Simulation summary

* EuMgPd (space group Pnma): DFT-r2SCAN interband ε_2 at 0.5 eV 63, interband ε_2 at 0.75 eV 54, interband ε_2 at 1 eV 35, interband ε_2 at 1.25 eV 27, interband ε_2 at 1.5 eV 22, interband ε_2 at 2 eV 14
* AgNiTe (space group P4/nmm): DFT-r2SCAN volume-specific absorption cross-section σ_abs/V of a small sphere in H₂O (400–700 nm) 12 μm²/μm³, volume-specific absorption cross-section σ_abs/V of a small sphere in H₂O (700–1350 nm) 12 μm²/μm³
* Zr3Pt5 (space group P4/mmm): DFT-r2SCAN E_form -1.14 eV per atom
* GaCrSe3 (space group P21/m): r2SCAN+rVV10 hole density-of-states effective mass 1.6 m_e, 300 K effective density of valence-band states N_V 5.3e+19 cm^-3, E(VB) − E(VB−1) in the spin channel of the valence-band maximum 0.08 eV
* CH6F6N3P (space group R-3m): r2SCAN+rVV10 ∂E_g/∂p -17.8 meV/GPa, theoretical change in band gap per unit volumetric strain 0.35 eV, theoretical volume deformation potential of the minimum direct band gap 0.10 eV, bulk modulus 19.4 GPa
* Ta3VO8 (space group Cm): r2SCAN+U Bader volume averaged over Ta sites 9.9 Å3, Bader volume averaged over V sites 9.7 Å3, Bader volume averaged over O sites 14.4 Å3
* Y6Zn2Ga (space group Immm): DFT-r2SCAN unscreened intraband plasma energy 1.69 eV, smallest eigenvalue of the unscreened plasma frequency tensor 1.39 eV, lowest bulk plasmon energy 12.70 eV, −Re(ε)/Im(ε) at a wavelength of 633 nm 0.36, opaque-surface solar absorptance α_sol 42 %, visible light transmission (VLT) through a 10 nm film 32 %
* BaYAgSe3 (space group Cmcm): GW (G₀W₀@r2SCAN) theoretical minimum direct band gap 2.81 eV, quasiparticle renormalization factor Z at the VBM 0.78, CBM quasiparticle weight Z 0.80, bandgap calculated with spin–orbit coupling (SOC) 2.43 eV, theoretical direct gap E_g,dir with spin-orbit coupling included 2.74 eV
* La3Co2Si2N3 (space group I4/mmm): DFT-r2SCAN real part of the dielectric function at 633 nm 8.2, imaginary relative permittivity (2nk) at 633 nm 9.8
* Gd6CrSi2S14 (space group P1): r2SCAN shifted to the HSE06 gap n(589 nm) at 57° from the a axis 2.47, refractive index at 589 nm for light polarized at 45° to b 2.58, n (λ = 589 nm, E at 28° to c) 2.66
* Mg2TeSe (space group I-42d): r2SCAN+rVV10 electron effective mass m_n* (density of states) 0.20 m_e, effective conduction band density of states (300 K) 2.3e+18 cm^-3, E_CB2 − E_CB1 0.21 eV, hole effective mass m_h* 1.5 m_e, hole density-of-states effective mass 2.0 m_e, 300 K effective density of valence-band states N_V 7.1e+19 cm^-3
* Ba5P2O2 (space group Ima2): r2SCAN+rVV10 shifted to the HSE06 gap refractive index n along [100] at λ = 589 nm 2.99, real part of the refractive index for E ∥ b at 589 nm 3.09, n (E ∥ c, λ = 589 nm) 2.97